Computed values

With r2SCAN meta-GGA, we obtain for wurtzite AlN co-doped with Ca (8.33% of cation sites) and Zr (8.33% of cation sites) ((0001)-oriented film at -1% biaxial strain, single Al40Ca4Zr4N48 special quasirandom structure, monodomain) (remark: not checked against measurements) a stiffness tensor element c11 of 339 GPa, a stiffness tensor element c12 of 146 GPa, a stiffness tensor element c13 of 118 GPa, a stiffness tensor element c33 of 311 GPa and a stiffness tensor element c44 of 94 GPa. Calculations on polar orthorhombic (Pca21) HfO2 ((011) thin film, -2% biaxial misfit strain, collective polarization reversal with the roles of the polar and spacer layers interchanged) with r2SCAN+rVV10 yield a cell volume per cation at the saddle point of 32.56 Å³ and a calculated bandgap energy (at the transition state) of 5.20 eV.